DFT results

Formula & Case & Theory & Remark & Log10 of the net rate per site in s⁻¹, ignoring competing reactions (150 °C) & Log10 of the net rate per site in s⁻¹, ignoring competing reactions (250 °C) & Log10 of the net rate per site in s⁻¹, ignoring competing reactions (350 °C) \\
\hline
amorphous Si3N4 with 4.3 NH2 and 4.3 NH per nm² & reaction N-H* + Ru(tmm)(CO)3 → N-Ru(CO)3(tmm·H)* (Ru(tmm)(CO)3 = tricarbonyl(trimethylenemethane)ruthenium) at a full inhibitor layer of dichlorodimethylsilane (bound by SiMe2Cl2 + H* → SiC2H6Cl* + HCl; 2.6 per nm²), less one molecule per cell,, 1.16 nm² cell, gas at 10 Pa & transition-state theory on ωB97M-V//r²SCAN+rVV10 & not checked against measurements; from a constrained structure, not a true saddle; its edge-sharing tetrahedra may be unusually reactive; one patch of a glass that a learned potential made; the product can fall back, so it assumes a further step that takes 1 s; the slab has a lower form; the true top may be higher; with estimated vibrations & -12.6 & -12.7 & -12.9 \\